When HCOO adsorbed on Ru(0001) precovered with 1,5-cyclooctadiene at 1.3 molecules per nm² (1.59 nm² cell, cod: 1,5-cyclooctadiene) is calculated with RPBE//rev-vdW-DF2 (remark: the same calculation in rev-vdW-DF2 missed its lab check on clean surfaces), the formation energy relative to H2O(g), CH4(g) and H2(g) is 1.57 eV.
We ran r²SCAN+rVV10//rev-vdW-DF2 on atomic Ni adsorbed on Ni-terminated δ-Ni2Si(100) (axes b < a < c) precovered with 8.6 SiCl per nm² (surface cell area 1.05 nm²) (remark: the same calculation in rev-vdW-DF2 missed its lab check on clean surfaces; the layer rearranges into a lower form than its reference) and found that its E_form relative to bulk Ni is -0.49 eV and its adsorption energy penalty vs. the clean surface (positive = weaker binding) is -0.68 eV.